DFT results

[r2SCAN meta-GGA] O₉Ta₃Y (space group P2₁/m, No. 11): r2SCAN-BTE κl ∥ a at room temperature = 4.58 W/m·K, κL along b at room temperature (r2SCAN, phonon BTE) = 8.20 W/m·K, lattice thermal conductivity along [001] at room temperature obtained by solving the BTE with r2SCAN force constants = 4.84 W/m·K, phonon mean-free-path at a normalised accumulated thermal conductivity of 0.5 at room temperature (Peierls–Boltzmann equation, r²SCAN) = 20.8 nm, Tr(κL)/3 of the isotopically pure material at room temperature (BTE, r2SCAN functional) = 5.87 W/m·K, four-phonon contribution to the total scattering rate of heat-carrying phonons at room temperature (BTE, r2SCAN) = 6.1 %